Ni₈N (space group Fm3̄m) by r2SCAN => DOS within ~0.2 eV of EF 1.174 states/eV per atom, degree of spin polarisation around EF -50.87 %, max. atomic spin moment ms 0.827 Bohr magnetons
FePd2Al3 (space group P-3m1) by MACE-MPA-0 (machine-learned potential) (remark: not the ground state) => ΔHf -0.67 eV atom⁻¹